Simulation summary

formula; system; functional; remark; 0 K thermochemical threshold energy [eV]
F⁺ fragment ion production via e⁻ + SnF₄ → SnF₃ + F⁺ + 2e⁻ in the gas phase; -; ωB97M-V//ωB97X-D3(BJ); not checked against measurements; 21.94
the gas-phase dissociative ionization e⁻ + Mo(N2) → Mo⁺ + N2 + 2 e⁻; -; B2GP-PLYP-D3(BJ)//ωB97X-D3(BJ); not checked against measurements; 6.99
gas-phase dissociative ionization e⁻ + Ta(O)Me → TaMe + O⁺ + 2 e⁻; -; CCSD(T)//ωB97X-D3(BJ); not checked against measurements; 21.53
O⁺ fragment ion production via e⁻ + NO₃ → NO₂ + O⁺ + 2e⁻ in the gas phase; parent molecule: the neutral radical of the nitrato ligand; B2GP-PLYP-D3(BJ)//ωB97X-D3(BJ); not checked against measurements; 15.53
gas-phase DEA channel GaCl(OH)₂ + e⁻ → GaCl(OH)⁻ + OH; -; CCSD(T)//ωB97X-D3(BJ); not checked against measurements; 1.69
gas-phase ion-pair formation e⁻ + IrCp(CO)(PH3) → Ir(CO)(PH3)⁺ + Cp⁻ + e⁻; -; r2SCAN-D4//ωB97X-D3(BJ); not checked against measurements; 9.76
the gas-phase ion-pair formation e⁻ + ZrCl2(OMe)2 → ZrCl(OMe)2⁺ + Cl⁻ + e⁻; -; ωB97M-V//ωB97X-D3(BJ); not checked against measurements; 7.99
gas-phase dissociative electron attachment e⁻ + MoCp(CO) → Mo(CO) + Cp⁻; -; PBE0-D3(BJ)//ωB97X-D3(BJ); "not checked against measurements; a ground state's spin is unsure"; 2.25
the gas-phase dissociative electron attachment e⁻ + AuCl(PF3) → AuCl + PF3⁻; -; B2GP-PLYP-D3(BJ)//ωB97X-D3(BJ); not checked against measurements; 2.81
gas-phase H⁺ formation via e⁻ + CHF=CH → H⁺ + C₂HF + 2e⁻; parent molecule: 2-fluorovinyl radical; PBE0-D3(BJ)//ωB97X-D3(BJ); not checked against measurements; 15.81
gas-phase dissociative ionization e⁻ + Si(OH)(OMe)2 → Si(OH)(OMe) + OCH3⁺ (rearranged) + 2 e⁻; -; B2GP-PLYP-D3(BJ)//ωB97X-D3(BJ); not checked against measurements; 10.04
the gas-phase ion-pair formation e⁻ + WF6(NMe3) → WF6⁻ + NMe3⁺ + e⁻; -; B2GP-PLYP-D3(BJ)//ωB97X-D3(BJ); not checked against measurements; 5.20
dissociative electron attachment to gas-phase ZrHCl yielding H⁻ and ZrCl; -; ωB97M-V//ωB97X-D3(BJ); "not checked against measurements; a ground state's spin is unsure"; 2.37
gas-phase dissociative ionization e⁻ + CoEt(CO)3 → CoEt(CO)2 + CO⁺ + 2 e⁻; -; r2SCAN-D4//ωB97X-D3(BJ); not checked against measurements; 15.25
gas-phase DEA channel ScH₂(NH₂) + e⁻ → ScH₂⁻ + NH₂; -; CCSD(T)//ωB97X-D3(BJ); not checked against measurements; 3.73
gas-phase dissociative ionization e⁻ + Zr(NH2)(NMe2) → Zr(NMe2)⁺ (rearranged) + NH2 + 2 e⁻; -; PBE0-D3(BJ)//ωB97X-D3(BJ); "not checked against measurements; a ground state's spin is unsure"; 9.83